* monoclinic lanthanum manganese iridium germanide (La2Mn3Ir3Ge4) (P2/m), (001) plane strained biaxially by +1.5%, remaining dimensions unchanged: MACE-MPA-0 (machine-learned potential) energy relative to the unstrained cell 5.634 meV/atom, mean in-plane stress, positive in tension 3.249 GPa
* tetragonal ScGaP2O8 (P-4), biaxially strained by -2% in the (001) plane: PBEsol energy relative to the unstrained cell 0.974 meV/atom, mean in-plane stress, positive in tension -0.477 GPa
* Hf2CN (P4/mmm), -1.6% biaxial strain in the (001) plane: PBE (remark: doubtful) energy relative to the unstrained cell 12.98 meV/atom
* tetragonal Zr3GeO8 (I-42m), (001) plane strained biaxially by +1.6%, remaining dimensions unchanged: PBE energy relative to the unstrained cell 8.650 meV/atom, mean in-plane stress, positive in tension 7.923 GPa